Simulation summary

AcI2F (R3m) | HSE | theoretical band gap: 4.28 eV
vergasovaite (Cu3MoO5(SO4)) | HSE | theoretical band gap: 3.56 eV
K2PaUTe4 (P2/m) | r2SCAN+rVV10 | theoretical band gap: 0.00 eV
Sr3O2I2 (C2/m) | HSE | theoretical band gap: 4.11 eV
CaIr2Si2 (I4/mmm) | HSE | theoretical band gap: 0.00 eV
Ba4BiOTe (Cmcm) | HSE | theoretical band gap: 0.00 eV
LaIrGeO (P4/nmm) | HSE | theoretical band gap: 0.00 eV
C12H14CuN4O4 (Fdd2) | HSE | theoretical band gap: 4.27 eV